DFT results

BiRuIrTeSe2 (space group Pc) | HSE06 with spin-orbit coupling | overall uniaxial spin fraction at the conduction band minimum in HSE06: 68 % | HSE06 VBM valley splitting: 0.000 meV | difference between the minimum direct gap and the fundamental gap (HSE06+SOC): 0.58 eV
trigonal ScInSb₂B₃N₃Te₆ (space group P3) | HSE06 with spin-orbit coupling | overall uniaxial spin fraction at the conduction band minimum in HSE06: 50 % | difference between the minimum direct gap and the fundamental gap (HSE06+SOC): 0.00 eV | HSE06 VBM valley splitting: 0.000 meV | relative weight of the Rashba component in the HSE06 conduction-band-edge spin texture: 100 % | Rashba-like share of the spin pattern at the top of the valence band (HSE06 hybrid functional): 0.00 %